Within hybrid DFT (HSE06), an O dangling bond (backed by one Si) near the interface of SiO2 on Si(111) (4.2 Å into the amorphous SiO2 from interface 1) (remark: one site in one model; shallow levels aren't counted; the defect moves or rebonds away from this site; a metastable neutral radical may be missing) is found to have a stable charge across the gap of Si of 1 e. a Si dangling bond (backed by two Si and one O) with added OH near the interface of HfO2/SiO2 on Si(001) (0.6 Å into the Si from interface 1, the upper (001) face of Si against SiO2) was studied in HISS (remark: one site in one model; shallow levels aren't counted; a lower structure may be missing), where its stable charge across the gap of Si equals 0.00 e.